Simulation summary

We ran r²SCAN+rVV10 on LuCuO2 (R-3m) and found that its net moment is 0.00 μB/atom.
When BaMgGa3 (I-4m2) is calculated with r2SCAN, the volume is 23.7 Å³/atom.
When AgZnPO$_4$ (I$\bar{4}$, #82) is calculated with HSE06, the theoretical band gap is 3.52 eV.
When PdGeSe (Pca2$_1$, #29) is calculated with HSE06, the theoretical least direct gap is 0.61 eV.
When rubidium copper rhodium bromide (Rb$_2$CuRhBr$_6$) (I4/m, #87) is calculated with r²SCAN+rVV10, the theoretical least direct gap is 0.95 eV.
We ran r²SCAN, from the optical spectrum on Chevrel-phase KMo$_6$S$_8$ (wavelength: 633, thickness: 10) and found that its plasma energy of the free electrons is 1.43 eV.
When rhombohedral Bi$_2$Se$_3$ is calculated with rev-vdW-DF2, the net moment is 0.00 μB/atom.
We ran r2SCAN on Ti$_3$Be$_2$C$_2$N$_2$ (R$\bar{3}$m, #166) and found that its density is 4.52 g/cm³, its energy above competing phases is 58 meV/atom, its cohesive energy is 6.34 eV/atom and its states at Fermi level is 0.27 per eV per atom.
We ran r2SCAN on tetragonal BaCu$_2$S$_2$ and found that its net moment is 0.00 μB/atom.
When Dy3CuSnSe7 (P63) is calculated with HSE06 (remark: 4f levels left out), the theoretical band gap is 1.91 eV.
When YSBr (Pnma, #62) is calculated with r2SCAN, the electronic permittivity is 5.01, the lowest optical vibration at Γ is 67 cm⁻¹, the highest vibration at Γ, with the longitudinal shift is 313 cm⁻¹ and the mean frequency of the polar vibrations is 154 cm⁻¹.
We ran r2SCAN on intermetallic Tm$_3$ScNi$_8$Sn$_4$ (Pmm2, #25) and found that its energy of formation is -0.54 eV/atom.